First-principles data

- SeO2 (Pmc2_1), +2% (001) biaxial strain: PBEsol+D3(BJ) calculated direct gap Eg,dir 3.424 eV
- Mg2CdZnSe4 (P4mm): PBE formation energy -0.81 eV atom⁻¹
- MgZn3S3Se (R3m): PBE calculated VBM–CBM gap 1.58 eV
- AgGeF6 (P-1): PBE calculated density 4.224 g cm⁻³, average nearest-neighbor distance 1.872 Å, lattice constant a 5.094 Å, lattice constant b 5.382 Å, c 5.500 Å, average distance from the Ge site to its 6 nearest neighbors 1.841 Å